First-principles data

Q: What does PET-OMat-S (machine-learned potential) give for BaCaMg (space group I4mm, no. 107)?
A: The incompressibility is 15 GPa.

Q: What does DFT-PBEsol give for In$_5$As$_3$S$_2$O (space group Pmm2, no. 25)?
A: The incompressibility is 37 GPa.

Q: What does PET-OMAD-S (machine-learned potential) give for InAlPSb (space group P$\bar{4}$m2, no. 115)?
A: The incompressibility is 57 GPa.

Task: estimate the DFT-HSE06 result for Gd$_3$ScS (space group Pm$\bar{3}$m, no. 221).
Answer: incompressibility 56 GPa

Q: What does DFT-r2SCAN give for MgCd3Te4 (space group I-42m)?
A: The incompressibility is 40 GPa.

Task: estimate the DFT-PBEsol result for ScAu5 (space group P-62m).
Answer: incompressibility 153 GPa

Task: estimate the DFT-PBEsol result for In$_7$P$_2$As$_2$Sb$_3$ (space group R3m, no. 160).
Answer: incompressibility 51 GPa

Task: estimate the PET-MAD-S 1.6 (machine-learned potential) result for InAl3AsSb3 (space group P3m1).
Answer: incompressibility 53 GPa

Q: What does DFT-PBEsol give for Lu$_4$N$_2$O$_3$ (space group C2/m, no. 12)?
A: The incompressibility is 134 GPa.

Q: What does DFT-PBEsol give for K2SrMg2S4 (space group C2/m)?
A: The incompressibility is 25 GPa.

Task: estimate the DFT (LDA) result for RbZnP (space group P6$_3$/mmc, no. 194).
Answer: incompressibility 45 GPa

Task: estimate the PET-OMAD-S (machine-learned potential) result for LaCu$_2$GaGe (space group I4mm, no. 107).
Answer: incompressibility 90 GPa

Q: What does DFT-PBEsol give for Li$_2$CuAs (space group F$\bar{4}$3m, no. 216)?
A: The incompressibility is 69 GPa.

Task: estimate the PET-MAD-S 1.6+D3(BJ) (machine-learned potential) result for Sc$_2$AsPSe$_8$ (space group P1, no. 1).
Answer: incompressibility 32 GPa

Q: What does DFT-PBEsol give for B2 VRu?
A: The incompressibility is 277 GPa.

Task: estimate the rev-vdW-DF2 result for Bi$_2$O$_2$BrI (space group P4mm, no. 99).
Answer: incompressibility 36 GPa